DFT results

Formula  Space group  Functional  Result
monoclinic RuAgF$_{7}$  P2$_{1}$/c, #14  r2SCAN  hole density of states mass 5.4 m_e; effective density of valence states at 300 K 3.2e+20 per cm³; distance to the next valence band of its spin 0.00 eV
CuSiO3  Pmma  r²SCAN+rVV10  hole density of states mass 10 m_e; effective density of valence states at 300 K 8.5e+20 per cm³; distance to the next valence band of its spin 0.06 eV
orthorhombic calcium hydride bromide  Cmcm, #63  r²SCAN+rVV10  hole density of states mass 11 m_e; effective density of valence states at 300 K 8.7e+20 per cm³; distance to the next valence band 0.01 eV
monoclinic Co$_{2}$CdBr$_{6}$  C2/m, #12  r²SCAN+U+rVV10  hole density of states mass 5.0 m_e; effective density of valence states at 300 K 2.8e+20 per cm³; distance to the next valence band of its spin 0.02 eV
SrThBr6  C2/m  r²SCAN+rVV10  hole density of states mass 8.1 m_e; effective density of valence states at 300 K 5.8e+20 per cm³; distance to the next valence band 0.00 eV
orthorhombic Nb$_{3}$Bi$_{5}$O$_{15}$  Pnc2, #30  r²SCAN+rVV10  hole density of states mass 6.2 m_e; effective density of valence states at 300 K 3.9e+20 per cm³; distance to the next valence band 0.00 eV
monoclinic HgGeI$_{4}$  C2/m, #12  r²SCAN+rVV10  hole density of states mass 3.3 m_e; effective density of valence states at 300 K 1.5e+20 per cm³; distance to the next valence band 0.29 eV
monoclinic C$_{16}$H$_{8}$Ag$_{2}$F$_{6}$N$_{2}$O$_{4}$  C2/c, #15  r²SCAN+rVV10  hole density of states mass 9.1 m_e; effective density of valence states at 300 K 6.8e+20 per cm³; distance to the next valence band 0.00 eV
monoclinic TbGdCl$_{6}$  C2, #5  r²SCAN+rVV10  hole density of states mass 1.4 m_e; effective density of valence states at 300 K 4.2e+19 per cm³; distance to the next valence band of its spin 0.21 eV; distance to the valence top of the other spin 0.13 eV
CaMnBr4  C2/m  r²SCAN+U+rVV10  hole density of states mass 9.5 m_e; effective density of valence states at 300 K 7.4e+20 per cm³; distance to the next valence band of its spin 0.01 eV
C10H18O4Pb  P-1  r²SCAN+rVV10  hole density of states mass 6.1 m_e; effective density of valence states at 300 K 3.8e+20 per cm³; distance to the next valence band 0.04 eV
monoclinic SnGeS$_{2}$  Pm, #6  r²SCAN+rVV10  hole density of states mass 0.61 m_e; effective density of valence states at 300 K 1.2e+19 per cm³; distance to the next valence band 1.38 eV
orthorhombic PuSeI  Pmmn, #59  r²SCAN+rVV10  hole density of states mass 4.8 m_e; effective density of valence states at 300 K 2.6e+20 per cm³; distance to the next valence band of its spin 0.01 eV
triclinic C$_{14}$H$_{13}$NO$_{6}$Zn  P$\bar{1}$, #2  r²SCAN+rVV10  hole density of states mass 6.0 m_e; effective density of valence states at 300 K 3.7e+20 per cm³; distance to the next valence band 0.00 eV
monoclinic manganese selenophosphate  C2/m, #12  r²SCAN+rVV10  hole density of states mass 1.9 m_e; effective density of valence states at 300 K 6.6e+19 per cm³; distance to the next valence band of its spin 0.16 eV
AuInSe2  P-1  r²SCAN+rVV10  hole density of states mass 1.6 m_e; effective density of valence states at 300 K 5.1e+19 per cm³; distance to the next valence band 0.16 eV